Computed values

O interstitial adjacent to the Ga-terminated GaAs(001)/Al2O3 interface, 2.4 Å into the GaAs from interface 2, the lower cation-terminated (001) face of GaAs against Al2O3, bonded to 1 As + 1 Ga at charge 0, bonded to 4 Ga at charge -2 | TASK (remark: one site in one model; one charge is only metastable; its depth differs with its charge; the same calculation in HSE06 missed its lab check) | (0/-1) charge transition level above the VBM of GaAs 2.93 eV
interstitial H near the interface of HfO2 on Ga-terminated GaAs(001), 0.1 Å into the amorphous HfO2 from interface 2, the lower cation-terminated (001) face of GaAs against HfO2, bonded to 1 O at charge +1, bonded to 1 Ga + 1 Hf at charge -1 | TASK (remark: one site in one model; a metastable level in HSE06; the H stays a proton, with its electrons on the stack's own atoms; the same calculation in HSE06 missed its lab check) | (+1/0) charge transition level above the VBM of GaAs 1.45 eV | (0/-1) charge transition level above the VBM of GaAs 0.34 eV